CoPdNi2 (I-4m2), (100) surface, 5.4 Å film
functional: rMS-RPBEl
remark: doubtful
electronic density of states near the Fermi level (within about 0.2 eV): 1.000 states/eV per atom
spin polarisation of the electronic states near the Fermi level: -68.67 %

Ir2Sn3 (C2/c), (010) surface, 12.0 Å film
functional: r²SCAN+rVV10
electronic density of states near the Fermi level (within about 0.2 eV): 0.346 states/eV per atom

trigonal Pd₂LaMgGe₂ (P3̄m1, trigonal), (101̄0) surface, 11.2 Å thick film
functional: r2SCAN meta-GGA
electronic density of states near the Fermi level (within about 0.2 eV): 0.582 states/eV per atom

CsCl-type ZnRh
functional: r²SCAN+SOC
electronic density of states near the Fermi level (within about 0.2 eV): 0.605 states/eV per atom
average electron speed at the Fermi level: 5.829 10⁵ m/s

trigonal ZnAuLaAs₂ (P3m1, trigonal)
functional: r²SCAN+SOC
electronic density of states near the Fermi level (within about 0.2 eV): 0.047 states/eV per atom

LaCoBC (P4/nmm), (001) surface, 7.7 Å film
functional: HISS
remark: doubtful: the cells may be in different spin or electronic states, so their differences needn't come from the stated change
electronic density of states near the Fermi level (within about 0.2 eV): 0.097 states/eV per atom
spin polarisation of the electronic states near the Fermi level: -10.52 %
max. atomic spin moment ms: 1.425 Bohr magnetons

hexagonal CrNbSi (P6̄2m, hexagonal), (101̄0) surface, 5.7 Å thick film
functional: HSEsol
electronic density of states near the Fermi level (within about 0.2 eV): 0.466 states/eV per atom
spin polarisation of the electronic states near the Fermi level: -52.31 %
max. atomic spin moment ms: 2.896 Bohr magnetons

monoclinic TiWSiGe₃ (C2, monoclinic), (1 0 0) surface, 8.4 Å thick film
functional: HSE06 hybrid DFT
electronic density of states near the Fermi level (within about 0.2 eV): 0.352 states/eV per atom

rhombohedral In₄Rh₃ (R3̄m, rhombohedral), (0001) surface, 7.2 Å thick film
functional: GGA-PBEsol
electronic density of states near the Fermi level (within about 0.2 eV): 0.584 states/eV per atom

monoclinic Pd₅Pt₂Fe₂ (C2/m, monoclinic), (0 1 0) surface, 7.6 Å thick film
functional: GGA-PBEsol
electronic density of states near the Fermi level (within about 0.2 eV): 1.033 states/eV per atom
spin polarisation of the electronic states near the Fermi level: -21.80 %
max. atomic spin moment ms: 3.286 Bohr magnetons

rhombohedral GaCr₂C (R3̄m, rhombohedral)
functional: HSE06 hybrid DFT
electronic density of states near the Fermi level (within about 0.2 eV): 0.410 states/eV per atom
spin polarisation of the electronic states near the Fermi level: 30.31 %
max. atomic spin moment ms: 2.229 Bohr magnetons

Au4Al (I4/m)
functional: BLYP
electronic density of states near the Fermi level (within about 0.2 eV): 0.292 states/eV per atom

tetragonal GdTe₂ (P4/nmm, tetragonal), (1 0 0) surface, 6.6 Å thick film
functional: HSE06 hybrid DFT
remark: doubtful
electronic density of states near the Fermi level (within about 0.2 eV): 0.322 states/eV per atom

tetragonal PtRu₂Ti₃ (P4/mmm, tetragonal)
functional: vdW-DF3-opt1
electronic density of states near the Fermi level (within about 0.2 eV): 0.971 states/eV per atom

Ta3NbN4 (Imm2), (100) surface, 5.9 Å film
functional: GGA-PBEsol
electronic density of states near the Fermi level (within about 0.2 eV): 0.602 states/eV per atom

YScAs (P4/nmm), (100) surface, 6.1 Å film
functional: GGA-PBEsol
electronic density of states near the Fermi level (within about 0.2 eV): 1.338 states/eV per atom

rhombohedral Al₄AgYGe₂ (R3̄m, rhombohedral), (101̄0) surface, 6.1 Å thick film
functional: HSE06 hybrid DFT
electronic density of states near the Fermi level (within about 0.2 eV): 0.324 states/eV per atom

tetragonal Zr₂Mn₂CGe₂ (I4/mmm, tetragonal)
functional: HSE06 hybrid DFT
electronic density of states near the Fermi level (within about 0.2 eV): 0.303 states/eV per atom
spin polarisation of the electronic states near the Fermi level: -35.72 %
max. atomic spin moment ms: 3.454 Bohr magnetons

Ga₃NiMg₂, film with its surfaces parallel to the (010) planes, ~8 Å thick, indexed on the ordered crystal's axes, outermost Mg replaced by Cd
functional: vdW-DF2
remark: doubtful
electronic density of states near the Fermi level (within about 0.2 eV): 0.400 states/eV per atom

tetragonal AlZr₄ (I4/m, tetragonal)
functional: HSE06 hybrid DFT
electronic density of states near the Fermi level (within about 0.2 eV): 0.992 states/eV per atom

BaMgGa3, (100) film, about 14 Å thick, with Sn for the outermost Ga
functional: r2SCAN meta-GGA
electronic density of states near the Fermi level (within about 0.2 eV): 0.333 states/eV per atom

TaW2Mo8 (C2/m), (001) surface, 11.9 Å film
functional: GGA-PBEsol
electronic density of states near the Fermi level (within about 0.2 eV): 0.682 states/eV per atom

hexagonal NiRu₂Mo₃ (P6̄m2, hexagonal), (112̄0) surface, 5.4 Å thick film
functional: HISS
electronic density of states near the Fermi level (within about 0.2 eV): 0.588 states/eV per atom

monoclinic Ga₂Pt₄Ca₃ (C2/m, monoclinic), (0 1 0) surface, 8.5 Å thick film
functional: WC
electronic density of states near the Fermi level (within about 0.2 eV): 0.506 states/eV per atom